Simulation summary

DFT (PBEsol) gives the band of the skeletal bend at N bonded to two C and Si (mixed with the motion of the slab's own bonds; skeletal bend at Si bonded to N and three Si; the lower in wavenumber of 2 such; one mode per cell) at the reacting site after the step Hf(NEtMe)4 → Hf(NEtMe)3* + NEtMe* on p(2×2) buckled-dimer reconstruction of clean Si(100) (1.2 nm² per periodic cell) (remark: the product may have lower forms; less sure, as it couples to atoms that were held) a band position (harmonic approximation) of 351 cm^-1.

r2SCAN-D4//ωB97X-D3(BJ) predicts that the gas-phase dissociative electron attachment e⁻ + BMe2Cl → BMe2 + Cl⁻ (remark: not checked against measurements) has a reaction threshold energy from thermochemistry at 0 K of 1.65 eV.

PBE0-D3(BJ)/SMD//B3LYP-D4 gives the aqueous cleavage of the Hf-O bond of Hf(OH)3-OSi(OH)3 (a cluster model of a silicate of Hf) by water (3 further explicit waters, in pure water, hydrolysis) (remark: this method missed its lab check; the metal has fewer neighbors than in many solids, so may react far more easily than its film; the metal may hold too few waters; ωB97M-V's barriers on metals are below measured ones; forms with a further bridge, which can be much lower, were left out) a Gibbs energy of activation at 25 °C taken as the largest increase from the reactants or any preceding minimum of 43.6 kJ/mol and a log10 of the Eyring rate constant per bond (s⁻¹) in pure water at 25 °C of 5.2.

r2SCAN meta-GGA predicts that an O atom (bonded to 1 In and 2 Ga; 3.39 Å from the defect) at an O vacancy (charge +2; the missing O was bonded to 2 In and 2 Ga; nearest metals Ga at 2.0 Å, In at 2.4 Å, In at 3.0 Å, Ga at 3.1 Å and In at 3.3 Å) in a-In-Ga-O (cation ratio In:Ga = 1:5) (remark: such values missed their lab check; a learned potential made the glass; includes a lasting rearrangement of the glass) has a ¹⁷O quadrupolar coupling constant C_Q of 5.61 MHz and an EFG asymmetry parameter η of 0.43.

r2SCAN meta-GGA gives F_O in α-quartz SiO2 (total magnetic moment 0 μB for q = +1 and 1 μB for q = 0) (remark: one charge is never the lowest (negative U)) a ΔQ (+1/0) of 6.20 amu^½ Å and a largest atomic displacement between the +1 and 0 charge states of 0.93 Å.

r2SCAN meta-GGA predicts that cubic W [Im-3m] (tensile loading in the [110] direction, uniaxial stress state) has a true axial stress σ_t under 15% tensile strain of 42.9 GPa, a true axial stress σ_t under 17.5% tensile strain of 47.0 GPa and a true axial stress σ_t under 20% tensile strain of 50.3 GPa.

harmonic transition-state theory on RPBE//rev-vdW-DF2 gives the reaction Co(iPr-amd)2* + H* → Co(iPr-amd)* + HiPr-amd* on Al/Co-terminated CoAl(110) (HiPr-amd: N,N'-diisopropylacetamidine, iPr-amd: N,N'-diisopropylacetamidinate) (remark: the program warned about an electronic state) a lg(k_f/s⁻¹) at 200 °C, site-normalised, unit coverages of -16.0, a lg(k_f/s⁻¹) at 300 °C, site-normalised, unit coverages of -11.3, a lg(k_f/s⁻¹) at 400 °C, site-normalised, unit coverages of -8.0 and a common logarithm of the rate constant of the back reaction in s⁻¹ per site, at 300 °C and unit coverages of -13.2.

r2SCAN on HSE06 geometries predicts that Si on In's site next to interstitial O in bixbyite In2O3 [Ia-3] (charge +2, spin 1/2, on the In site with 6 O at a mean 2.19 Å, about C1 symmetry) has a total spin-up minus spin-down population of the In atoms of 0.00 electrons, a total spin-up minus spin-down population of the O atoms of 1.01 electrons and a total spin-up minus spin-down population of the Si atoms of -0.01 electrons.

RPBE predicts that S substituting for Mo at the coincidence interface of tetragonal MoSi2(110) with Ta-terminated WC-type TaN(0001) (interfacial solute density of one atom per 0.71 nm², 4:9 surface cells in coincidence at 0.1°, TaN side strained by 2.8% and 2.5%) (remark: the same calculation in r2SCAN missed its lab check; an idealized interface, with no sites tried inside the TaN; the conductor would break within itself first) has a Rice-Wang strengthening energy per solute atom (positive = strengthening, negative = embrittling), solute remaining on the MoSi2 surface of -2.96 eV.

r2SCAN meta-GGA predicts that an O atom (bonded to 3 In; to 4 In without the defect; 3.11 Å from the defect) at an O vacancy holding one H (charge -1; as H on metal; the missing O was bonded to 3 In and 1 Ga; nearest metals In at 2.1 Å, Ga at 2.2 Å, In at 2.5 Å, In at 2.7 Å and In at 3.7 Å) in a-In-Ga-O (cation ratio In:Ga = 3:1) (remark: not checked against measurements; a learned potential made the glass; it may ionize in a larger cell; metals trap two of the electrons, and in HSE06 such forms are almost never as stable as charge +1; without the cell's charged background, about 0.2 eV higher per unit of positive charge; with the core hole its sign may differ) has an initial-state chemical shift of the O 1s binding energy from its mean in the defect-free film of -0.27 eV and an initial-state contribution to the O 1s binding energy shift, referenced to the same atom with no defect present of -0.33 eV.

r2SCAN+rVV10 gives polar orthorhombic (Pca21) HfO2 with Y on 6.25% of the cation sites and F on 3.12% of the anion sites (stress-free, one quasi-random Hf30Y2O62F2 cell) a F effective coordination number of 3.0 and an average bond distance of F to its bonded neighbors of 2.203 Å.

harmonic transition-state theory on r2SCAN+rVV10//rev-vdW-DF2 predicts that the reaction Si2H6* → 2 SiH3* on Mo/Si-terminated tetragonal MoSi2(110) (remark: the same calculation in rev-vdW-DF2 missed its lab check on barriers; an adsorbate has partly split; it probably has a faster way to split) has a log10(k_f/s⁻¹) at 200 °C of 7.6, a log10(k_f/s⁻¹) at 300 °C of 8.4 and a log10(k_f/s⁻¹) at 400 °C of 9.0.

LAK + Boltzmann transport with a constant relaxation time gives tetragonal ScNi4As2 [P4_2/mnm] (r2SCAN lattice parameters and atomic positions) (remark: the same calculation in r2SCAN missed its lab check on Hall coefficients for a constant mean free path; the mean Hall coefficient's sign depends on the scattering that is assumed; so anisotropic that a polycrystal's value can lie far from the mean) an ordinary R_H (B ∥ a, B → 0, 295 K) of 0.351 ×10⁻¹⁰ m³/C, a R_H (ordinary, B → 0, B ∥ c, T = 295 K, negative if electron-like) of 4.91 ×10⁻¹⁰ m³/C and an ordinary R_H at 295 K (low-field limit, directional average, negative if electron-like) of 1.87 ×10⁻¹⁰ m³/C.

transition-state theory on rev-vdW-DF2//r2SCAN+rVV10 gives (1-ethyl-1,4-cyclohexadiene)(ethylbenzene)ruthenium adsorbed on a full inhibitor layer of pyridine (bound by pyridine → pyridine*; 2.5 per nm²), less one molecule per cell, on pristine Ru(0001) (in-plane cell area 1.57 nm²) (remark: not checked against measurements; with estimated vibrations) an Arrhenius parameter E_a of molecular desorption at 250 °C of 1.33 eV, a lg(k_des/s⁻¹), molecular desorption, T = 150 °C of 2.8, a lg(k_des/s⁻¹), molecular desorption, T = 250 °C of 5.8 and a lg(k_des/s⁻¹), molecular desorption, T = 350 °C of 7.8.

r2SCAN+rVV10 predicts that EtOH adsorbed on TiN(111), with a full layer of NH in the places of the next N (adsorbed as the whole molecule, 1.08 per square nanometre) (remark: an idealized termination) has a shortest O-H···N hydrogen bond length, from adsorbate H to acceptor N of 2.25 Å, a largest Δr(O–H) upon adsorption of 0.011 Å and a largest change in C–C bond distance upon adsorption of 0.010 Å.

r2SCAN on r2SCAN+rVV10 geometries gives a surface O atom (bonded to 3 Zn, and to Hf of the adsorbate; level with the adsorbate-free surface's top heavy atom; one of 2 alike) beside the adsorbed product of the step HfCl4 → HfCl3* + Cl* on pristine (10-10)-oriented slab of wurtzite-phase ZnO (coverage = 0.75/nm2) (remark: the product may have lower forms) a ground-state QTAIM charge of O of -1.26 e, a Bader atomic charge q(O) in the core-hole final state, hole charge counted of -0.80 e and a highest minus lowest initial-state O 1s core-level shift (CLS) among like atoms of 0.19 eV.

LAK on r2SCAN geometries predicts that an In atom (bonded to 5 O and 1 H; to 6 O without the defect; 2.28 Å from the defect) at an O vacancy holding two H (charge +2; as one H on metal and a hydroxyl; the missing O was bonded to 3 In and 1 Zn; nearest metals Zn at 1.9 Å, In at 2.0 Å, In at 2.3 Å, In at 2.9 Å and Zn at 3.7 Å) in amorphous In-Ga-Zn oxide (In:Ga:Zn = 1:1:2) (remark: such values missed their lab check, which had only other elements; a learned potential made the glass) has a ¹¹⁵In quadrupolar coupling constant C_Q of -277 MHz.

DFT (PBEsol) gives the band of the N-C stretch of CH3 bonded to N (mixed with the C-C stretch of CH3 bonded to C; skeletal bend at Hf bonded to Ge and three N; the lower in wavenumber of 2 such; 3 modes per cell) at the reacting site after the step Ge-H* + Hf(NEtMe)4 → Ge-Hf(NEtMe)3* + HNEtMe on Ge(100)-(2×1), with one H on each dimer atom (1.3 nm² cell) (remark: not checked against measurements; the product may have lower forms; rough, from few k-points) an in-plane infrared intensity I_x + I_y per cell of 130 km/mol.

ωB97M-V//ωB97X-D3(BJ) gives the ligand redistribution MoO2F2(g) + Al(CH3)3(g) → MoO2(CH3)F(g) + Al(CH3)2F(g) (remark: not checked against measurements) an enthalpy change of the reaction at 298 K of -78.7 kJ/mol, a reaction Gibbs energy Δ_rG at 100 °C and 1 bar of -83.9 kJ/mol, a reaction Gibbs energy Δ_rG at 200 °C and 1 bar of -85.7 kJ/mol, a reaction Gibbs energy Δ_rG at 300 °C and 1 bar of -87.4 kJ/mol and a reaction Gibbs energy Δ_rG at 400 °C and 1 bar of -89.3 kJ/mol.

transition-state theory with Eckart tunneling on ωB97M-V//ωB97X-D3(BJ) predicts that the gas-phase oxidative addition RhCl(CO)2 + N2H4 → Rh(NH2)2Cl(CO)2 (remark: this method missed its lab check on rates; spin-contaminated; may be far slower at low pressure; the pair may be trapped as a complex) has a log10 P_rxn (per collision, T = 100 °C, high-pressure limit) of -15.3, a log10 P_rxn (per collision, T = 200 °C, high-pressure limit) of -13.2, a log10 P_rxn (per collision, T = 300 °C, high-pressure limit) of -11.8 and a log10 P_rxn (per collision, T = 400 °C, high-pressure limit) of -10.8.

RPBE//rev-vdW-DF2 gives the reaction Al(iPr-amd)(CH3)2* → Al(CH3)2* + iPr-amd* on Al-terminated θ-CuAl2(001) (iPr-amd: N,N'-diisopropylacetamidinate) (remark: the reactant is unbound in this method, so this means little; the top lies below the separated reactants or products) an activation energy from the adsorbed reactant of -0.19 eV.

PBEsol ΔSCF on r2SCAN+rVV10 geometries gives a surface O atom (bonded to Ir, and to C of the adsorbate; 0.8 Å above the adsorbate-free surface's top heavy atom) beside reacted CH2 (split into CH (on Ir and O) and H (on Ir)) on p(2×2)-O/Ir(111) (0.25 ML, fcc hollow) (coverage = 0.98/nm2) (remark: other products may be lower) an O 1s BE (vs. E_F, one-point calibration to experiment) of 531.10 eV.

HSE06 (relaxed in HSE06) gives V_O in a-InGaZnO4 (per-site values, averaged) (remark: a learned potential made the glass; probably too shallow; leaves out levels buried in the valence band, so may be too shallow; some of its traps are shallow in r2SCAN, and may ionise in a larger cell) a filled Kohn-Sham defect level relative to the conduction band minimum, charge 0 of -1.36 eV.

CCSD(T)//ωB97X-D3(BJ) gives the gas-phase dissociative ionization e⁻ + tBuF → CH3CFCH3 + CH3⁺ + 2 e⁻ (parent molecule: tert-butyl fluoride) a reaction threshold energy from thermochemistry at 0 K of 13.66 eV.

PBE0-D3(BJ)//ωB97X-D3(BJ) gives gaseous Mo(OH)3 (name: trihydroxomolybdenum) (remark: not checked against measurements) an ionization energy without geometry relaxation of 8.37 eV, a VEA of 0.43 eV, an electron affinity E(optimized neutral) − E(optimized anion) of 0.65 eV and a VDE of the anion of 0.79 eV.

transition-state theory on HSE06-D3(BJ)//r2SCAN+rVV10 (no better than guessing on published processes) gives the initial uptake of HfCl4 with no inhibitor on Si(100)-(2×1):H with one H per dimer atom versus amorphous SiO2 with 4.1 OH nm⁻² (at 10 Pa precursor) (remark: r2SCAN+rVV10 missed its lab check on sticking probabilities; first steps on ideal surfaces, not a film's selectivity; one patch of a glass that a learned potential made; the limits are for a further step that takes 1 s or no time; the slab has a lower form; this approach missed its lab check on selectivity) a log10(uptake rate on H-terminated Si / uptake rate on SiO2) at 150 °C (lower bound) of -16.5, a log10(uptake rate on H-terminated Si / uptake rate on SiO2) at 250 °C (lower bound) of -14.2, a log10(uptake rate on H-terminated Si / uptake rate on SiO2) at 350 °C (lower bound) of -12.5, an upper-bound log10 relative uptake rate on H-passivated Si with respect to SiO2 at 150 °C of -10.7, an upper-bound log10 relative uptake rate on H-passivated Si with respect to SiO2 at 250 °C of -9.5 and an upper-bound log10 relative uptake rate on H-passivated Si with respect to SiO2 at 350 °C of -8.6.

scalar-relativistic LDA gives an isolated system of one neutral argon atom and one neutral xenon atom (pair energy minus the sum of the isolated-atom energies, lowest state found) (remark: the same calculation in r2SCAN missed its lab check on noble gases' repulsion below 80 eV) a V(r = 0.25 Å) of 9989.6 eV, a V(r = 0.3 Å) of 6576.8 eV, a V(r = 0.35 Å) of 4434.4 eV, a V(r = 0.4 Å) of 3116.1 eV, a V(r = 0.45 Å) of 2271.3 eV and a V(r = 0.5 Å) of 1708.0 eV.

LDA on r2SCAN+rVV10 geometries gives a vacuum-separated ZrO2 (001) slab containing 12 cation planes and constructed from the non-centrosymmetric orthorhombic structure (space group Pca2_1) (polar axis along c, clean surfaces, labeled by the as-cut polarization) (remark: not checked against measurements; the film left that phase as it relaxed, and what it became depends on the search) a surface excess energy per unit area relative to the parent crystal, averaged over both sides of 1.643 J/m², an energy difference E − E_m (m: bulk monoclinic P21/c phase) of 268.2 meV per cation and a vacuum level offset ΔE_vac (positive polar face minus negative polar face) of -0.01 eV.

r2SCAN-D4//PBE0-D3(BJ) gives the gas-phase reaction CdMe → Cd + Me a BDE_298 of 48.5 kJ/mol.

r2SCAN+rVV10 predicts that the band of the O-H stretch of hydrogen-bonded OH bonded to two Hf (one mode per cell) at the reacting site before the step OH* + aniline → NHPh* + H2O on hydroxylated (-111)-oriented monoclinic HfO2 surface with 2.3 × 10¹⁴ terminal and 2.3 × 10¹⁴ bridging OH per cm² (1.3 nm² per periodic cell) (remark: such values missed their lab check in r2SCAN+rVV10; rough for a hydrogen-bonded group) has an anharmonic frequency (Morse estimate) of 2813 cm^-1.

PBE0-D3(BJ)/SMD//B3LYP-D4 with 12 explicit outer waters predicts that the solution-phase equilibrium SO3²⁻ + [Co(H2O)6]²⁺ ⇌ [Co(SO3)(H2O)5]⁰ + H2O (solvent: water) (ligand, in any protonation state: sulfite) (remark: the same calculation in ωB97M-V/SMD missed its lab check; the method's mean absolute error on like measurements is 2.2 log units) has a log K for binding at 25 °C of 7.5.

B2GP-PLYP-D3(BJ)//ωB97X-D3(BJ) predicts that the gas-phase dissociative electron attachment e⁻ + WCl5(NHMe2) → WCl4(NHMe2) + Cl⁻ (remark: not checked against measurements) has a reaction threshold energy from thermochemistry at 0 K of -0.67 eV.